First-principles data

| Compound | Symmetry | Functional | Reflectance (450 nm) [%] | Reflectance (550 nm) [%] | Reflectance (633 nm) [%] | Reflectance (650 nm) [%] |
|---|---|---|---|---|---|---|
| La2RuGe3 | Fmmm | r²SCAN | 44 | 48 | 48 | 48 |
| Zn7Ir5Ca | Imm2, no. 44 | r²SCAN | 52 | 57 | 56 | 57 |